At the r²SCAN level, CuMg$_2$GaS$_4$ (I$\bar{4}$2m) shows an elastic constant C$_{11}$ of 89.5 GPa, an elastic constant C$_{12}$ of 59.9 GPa, an elastic constant C$_{13}$ of 59.2 GPa, an elastic constant C$_{33}$ of 96.3 GPa, an elastic constant C$_{44}$ of 34.9 GPa and an elastic constant C$_{66}$ of 42.1 GPa.
According to r²SCAN+rVV10 and r²SCAN, Rb2TeSe2 (Cmc21) has an elastic constant C$_{44}$ of 10.6 GPa, an elastic constant C$_{55}$ of 14.3 GPa and an elastic constant C$_{66}$ of 8.7 GPa.
According to r²SCAN, CuAsO2 (C2) has an elastic constant C$_{46}$ of -8.9 GPa.
At the r²SCAN+rVV10 and r²SCAN level, C$_6$H$_4$MoN$_6$O$_8$Zn$_2$ (I$\bar{4}$2m) shows an elastic constant C$_{11}$ of 25.9 GPa, an elastic constant C$_{12}$ of 22.3 GPa, an elastic constant C$_{13}$ of 1.1 GPa, an elastic constant C$_{33}$ of 2.8 GPa, an elastic constant C$_{44}$ of 2.9 GPa and an elastic constant C$_{66}$ of 12.5 GPa.
According to r²SCAN+rVV10 and r²SCAN, Ga2TeSeS (Cc) has an elastic constant C$_{11}$ of 62.4 GPa, an elastic constant C$_{12}$ of 17.8 GPa, an elastic constant C$_{13}$ of 12.2 GPa, an elastic constant C$_{22}$ of 52.1 GPa, an elastic constant C$_{23}$ of 18.8 GPa and an elastic constant C$_{33}$ of 87.6 GPa.
According to r²SCAN+rVV10 and r²SCAN, tellurium disulfide (C2) has an elastic constant C$_{11}$ of 16.8 GPa, an elastic constant C$_{12}$ of 9.6 GPa, an elastic constant C$_{13}$ of 16.4 GPa, an elastic constant C$_{22}$ of 22.1 GPa, an elastic constant C$_{23}$ of 18.4 GPa and an elastic constant C$_{33}$ of 84.9 GPa.
According to r²SCAN+rVV10 and r²SCAN, TeF4 (P212121) has an elastic constant C$_{11}$ of 29.9 GPa, an elastic constant C$_{12}$ of 21.4 GPa, an elastic constant C$_{13}$ of 3.8 GPa, an elastic constant C$_{22}$ of 39.8 GPa, an elastic constant C$_{23}$ of 14.6 GPa and an elastic constant C$_{33}$ of 41.9 GPa.
According to r²SCAN+U and HSE06, InSnMoO6 (P42nm) has an elastic constant C$_{11}$ of 267 GPa, an elastic constant C$_{12}$ of 182 GPa, an elastic constant C$_{13}$ of 160 GPa, an elastic constant C$_{33}$ of 402 GPa, an elastic constant C$_{44}$ of 95.1 GPa and an elastic constant C$_{66}$ of 188 GPa.
At the r²SCAN level, Nb$_2$O$_2$(Se$_2$O$_5$)(SeO$_3$)$_2$ (Pc) shows an elastic constant C$_{44}$ of 23.4 GPa, an elastic constant C$_{55}$ of 26.3 GPa, an elastic constant C$_{66}$ of 13.6 GPa, an elastic constant C$_{15}$ of 14.8 GPa, an elastic constant C$_{25}$ of -6.1 GPa and an elastic constant C$_{35}$ of -22.0 GPa.
According to r²SCAN+rVV10 and r²SCAN, Bi$_3$AlS$_6$ (Cmc2$_1$) has an elastic constant C$_{11}$ of 98.4 GPa, an elastic constant C$_{12}$ of 31.7 GPa, an elastic constant C$_{13}$ of 57.6 GPa, an elastic constant C$_{22}$ of 88.1 GPa, an elastic constant C$_{23}$ of 45.8 GPa and an elastic constant C$_{33}$ of 106 GPa.
According to r²SCAN, Ga5P3Te2S (Pmm2) has an elastic constant C$_{44}$ of 40.1 GPa, an elastic constant C$_{55}$ of 47.9 GPa and an elastic constant C$_{66}$ of 19.5 GPa.
According to r²SCAN, Ta$_2$Ir$_2$GaSb (I$\bar{4}$2d) has an elastic constant C$_{11}$ of 293 GPa, an elastic constant C$_{12}$ of 158 GPa, an elastic constant C$_{13}$ of 158 GPa, an elastic constant C$_{33}$ of 290 GPa, an elastic constant C$_{44}$ of 94.6 GPa and an elastic constant C$_{66}$ of 96.2 GPa.